Calculated properties

Crystal, System, Functional, Remark, Result
"NH2/NH-terminated β-Si3N4(0001) (6.0 NH2 nm⁻², 6.0 NH nm⁻²)", "band of the rock of CH3 bonded to C (mixed with the rock of CH3 bonded to N; C-C stretch of CH3 bonded to C; the highest in wavenumber of 3 such; 2 modes per cell) at the reacting site after the step N-H* + Hf(NEtMe)4 → N-Hf(NEtMe)3* + HNEtMe, in-plane cell area of 1.5 nm²", PBEsol, "not checked against measurements; the product may have lower forms; rough, from few k-points", "infrared intensity (per cell, summed over both in-plane directions) 20 km/mol"
gas-phase dissociative electron attachment e⁻ + SiCl3(OPh) → SiCl3 + OPh⁻, -, r2SCAN-D4//ωB97X-D3(BJ), not checked against measurements, thermochemical threshold energy at 0 K 1.71 eV
adsorbate-free (111) surface of CoSi2 with Si/Co/Si as its top three atomic layers, "O atom (bonded to H and C) of intact adsorbed acetic acid, adsorption density 0.91 nm⁻²", r2SCAN on r2SCAN+rVV10 geometries, "at best metastable, as a reacted form is lower", "Bader charge of O (ground state) -1.23 e; Bader charge of O (with the core hole, counting its charge) -0.78 e; adsorbate's gain of Bader electrons with the core hole (which overstates the charge transfer) 0.78"
single Ni atom on freestanding 1T-HfS2 monolayer with one S vacancy in the top S layer, -, r2SCAN+rVV10, not checked against measurements, barrier to pass through the sheet from where it lands (from above) 1.63 eV; barrier to pass through the sheet from where it lands (from below) 1.60 eV
F-43m 3C-SiC with P impurities filling 3.7% of the Si sites (N_P = 1.8×10²¹ cm⁻³), "periodically repeated neutral dopants, lattice constants fixed at the undoped r2SCAN values, no SOC", LAK on r2SCAN geometries, not checked against measurements, number of free electrons per dopant 1
V_N near the SiO2/GaN(1-100) interface, "at a depth of 0.6 Å in the GaN from interface 2, with 3 Ga + 1 Si as nearest neighbors", HSE06, one site in one model; the defect moves or rebonds away from this site; this method missed its lab check; includes rebonding, mass-weighted displacement ΔQ between the charge states (+1/-1) 15.2 amu^½ Å
gas-phase dissociation BMe(NMe2)2 → BMe(NMe2) + NMe2, -, PBE0-D3(BJ)//ωB97X-D3(BJ), not checked against measurements, bond dissociation energy at 0 K 4.45 eV
"fluorinated β-Ga2O3(010), with 11.6 F per nm²", "ligand transfer F* + Al(C2H5)3 → C2H5* + AlF(C2H5)2, which hands C2H5 to a top Ga atom (originally bonded to 3 F and 2 O), 1.37 nm² cell", rev-vdW-DF2//r2SCAN+rVV10, "r2SCAN+rVV10 missed its lab check on barriers; the saddle may be that of another motion; the surface is metastable, as it has a lower form", "transition-state energy (relative to the separated reactants) -2.26 eV; reverse barrier (from the adsorbed products) 0.58 eV; overall barrier (largest rise from any state to a later one, desorption included) 1.40 eV"
Mo(110) with one threefold-site O atom per two top-layer Mo atoms (2×1 periodicity), "surface O atom (bonded to 2 Mo, and to B of the adsorbate; 0.6 Å above the adsorbate-free surface's top heavy atom) beside reacted BCl3 (split into BCl2 (on Mo and O) and Cl (on Mo)), adsorption density 0.89 nm⁻²", r2SCAN ΔSCF on r2SCAN+rVV10 geometries, "its lab check passed, but had no case like this; other products may be lower", "core-level O 1s binding energy (from the Fermi level, calibrated to one measured line) 531.63 eV"
reaction Mo((CH3)3CN)(N(CH3)2)* → Mo(N(CH3)2)* + (CH3)3CN* on Si-terminated Mo3Si(110), -, RPBE//rev-vdW-DF2, this method puts whole depositions too far uphill, reaction energy (each species adsorbed separately) 0.40 eV
unmodified (001) face of monoclinic-phase HfO2, "etch step *Hf + *OH + HBr(g) → *Hf-Br + H2O(g) (HBr turning OH into H2O; once the site has reacted with 1 HBr), surface area of 1.06 nm² per cell", ωB97M-V//r2SCAN+rVV10, "not checked against measurements; a higher saddle may lie on the way; a lower path may exist; the reference surface relaxed to a lower form; the saddle covers only a later part of the step; the surface is metastable, as it has a lower form", "activation barrier (from the adsorbed state) 0.67 eV; transition-state energy (relative to the separated reactants) -0.03 eV; overall barrier (largest rise from any state to a later one, desorption included) 0.67 eV"
surface reaction SiClCH3(a) → CH3(a) + SiCl(a) over Si-terminated IrSi(011) (axes b < a < c), -, harmonic transition-state theory on rev-vdW-DF2, this method missed its lab check on barriers, "log10 of the forward rate constant in s⁻¹ (200 °C) 3.0; log10 of the forward rate constant in s⁻¹ (300 °C) 4.8; log10 of the forward rate constant in s⁻¹ (400 °C) 6.0; log10 of the backward rate constant in s⁻¹ (300 °C, per site at unit coverages) 5.4"